Crystal, Case, Method, Remark, Energy of mixing from B2CSe and B2CS as such sheets [meV/atom]
B6C3SeS2, sheet, r²SCAN+rVV10, doubtful: it includes the strain energy of another functional's geometry, -10.55